DFT results

Task: estimate the r2SCAN+U shifted to the HSE06 gap result for SnCoLi2O4 (C2).
Answer: RI (long-wavelength limit) 1.95, high-frequency dielectric constant ε∞ 3.81, refractive index at 589 nm 2.00, long-wavelength Δn 0.004, birefringence (λ = 589 nm) 0.008 and νd 28

Q: What does r2SCAN+rVV10 shifted to the HSE06 gap give for Cs2SiAs2 (Ibam)?
A: The RI (long-wavelength limit) is 2.45, the high-frequency dielectric constant ε∞ is 6.02, the refractive index at 589 nm is 2.75, the long-wavelength Δn is 0.331, the birefringence (λ = 589 nm) is 0.527 and the threshold energy for direct absorption of 1 per micrometer is 2.27 eV.

Task: estimate the r2SCAN shifted to the HSE06 gap result for Li2K2SiO4 (P-1).
Answer: RI (long-wavelength limit) 1.58, high-frequency dielectric constant ε∞ 2.48, refractive index at 589 nm 1.59, long-wavelength Δn 0.019, birefringence (λ = 589 nm) 0.020 and νd 63

Task: estimate the r2SCAN+rVV10 shifted to the HSE06 gap result for Tl5PS4F2 (Amm2).
Answer: RI (long-wavelength limit) 2.51, high-frequency dielectric constant ε∞ 6.32, refractive index at 589 nm 2.76, long-wavelength Δn 0.079, birefringence (λ = 589 nm) 0.138 and threshold energy for direct absorption of 1 per micrometer 2.49 eV